HSE06 run on Ta3W2Mo [P2/m] finished: mean density of states in a window of roughly ±0.2 eV centred on E_F = 0.612 states/eV per atom
r2SCAN run on InAl₂P₂As [I4̄m2], (100) facet, 6.0 Å thick layer finished: E_vac − E_VBM = 5.58 eV